DFT results

Sc3CuO (space group R-3c); r2SCAN+rVV10; formation energy: -1.50 eV/atom
monoclinic Pd8Si2P (space group C2/m); r2SCAN; net magnetic moment: 0.00 μB/atom
triclinic Sc3Ni2(10-1) surface (space group P-1), non-spin-polarized; r2SCAN; work function: 3.09 eV
orthorhombic KLaSi(CN2)4 (space group P21212); r2SCAN; electronic permittivity by r2SCAN: 3.08
tetragonal In2SeS2 (space group I41md); r2SCAN; bulk modulus: 20 GPa
BiZn8O5(BO3)2(OH)3 (space group C2); r2SCANh; formation energy: -1.59 eV/atom
NiRhSb6 (space group C2/m); r2SCAN; density: 7.47 g/cm³; energy above competing phases: 23 meV/atom; cohesive energy: 3.44 eV/atom; states at Fermi level: 0.36 per eV per atom
monoclinic Ti4TaC4 (space group C2/m); r2SCAN; formation energy: -0.95 eV/atom
triclinic Y17Zr6TiO36 (space group P1); HSE06; calculated band gap: 1.40 eV
trirutile-type MgTa2O6(100) surface; r2SCAN; adsorption energy of whole H2 in r2SCAN: -0.17 eV
hexagonal InAlO3 (space group P63/mmc); the study of doping limits (r2SCAN, against HSE06's band edges); n-type doping limit below the conduction-band bottom: -0.65 eV; p-type doping limit above the valence-band top: 0.76 eV
Hf2Sb3Te (space group Cm); r2SCAN; net magnetic moment: 0.00 μB/atom
PbMg7Zn16S24 (space group Pm); r2SCAN; electronic permittivity by r2SCAN: 4.96
monoclinic Ba2SrTeO6 (space group C2/m); HSE06; volume: 15.8 Å³/atom
tetragonal ZrGeO4 (space group I41/a); HSE06; calculated band gap: 5.75 eV
tetragonal ScMn2B2 (space group I4/mmm); the RPA on the rivals' mixture (on r2SCAN's orbitals); energy above the rivals' mixture by the RPA: 75 meV per atom